Task: estimate the optB88-vdW//rev-vdW-DF2 result for an adlayer of atomic Cl on Si/Ti-terminated C54-TiSi2(131) (axes a < b < c) (1.11 nm² cell) (remark: not checked against measurements).
Answer: mean energy of formation per adsorbate from Cl2(g) at 0.9 per nm² -2.94 eV, mean energy of formation per adsorbate from Cl2(g) at 3.6 per nm² -2.71 eV, mean energy of formation per adsorbate from Cl2(g) at 5.4 per nm² -2.53 eV, mean energy of formation per adsorbate from Cl2(g) at 9.0 per nm² -2.09 eV and mean energy of formation per adsorbate from Cl2(g) at 10.0 per nm² -1.97 eV

Q: What does RPBE//rev-vdW-DF2 give for atomic C adlayer on Al-terminated Al3Ta(110) (lateral cell area: 1.4 nm²) (remark: not checked against measurements; the surface itself rearranges; lies above a mixture of thinner and denser layers in rev-vdW-DF2)?
A: The integral formation energy per adsorbate at 2.2 nm⁻², CH4(g)/H2(g) references is 2.88 eV, the integral formation energy per adsorbate at 4.3 nm⁻², CH4(g)/H2(g) references is 2.74 eV, the integral formation energy per adsorbate at 6.5 nm⁻², CH4(g)/H2(g) references is 2.59 eV and the integral formation energy per adsorbate at 8.6 nm⁻², CH4(g)/H2(g) references is 2.54 eV.

Q: What does optB88-vdW//rev-vdW-DF2 give for an adlayer of CoCp on Co/Si-terminated CoSi2(110) (lateral cell area: 1.21 nm²) (remark: not checked against measurements; lies above a mixture of thinner and denser layers in rev-vdW-DF2)?
A: The mean energy of formation per adsorbate from Co(s), CH4(g) and H2(g) at 4.1 per nm² is 5.37 eV.

Q: What does optB88-vdW//rev-vdW-DF2 give for atomic F adlayer on Si-terminated NiSi2(111) (lateral cell area: 1.15 nm²) (remark: not checked against measurements; the surface itself rearranges; may be far too high, as forms that rebuild the surface were set aside)?
A: The mean energy of formation per adsorbate from F2(g) at 10.4 per nm² is -3.98 eV, the mean energy of formation per adsorbate from F2(g) at 13.0 per nm² is -3.93 eV, the mean energy of formation per adsorbate from F2(g) at 16.5 per nm² is -3.89 eV, the mean energy of formation per adsorbate from F2(g) at 17.4 per nm² is -3.86 eV and the mean energy of formation per adsorbate from F2(g) at 18.2 per nm² is -3.87 eV.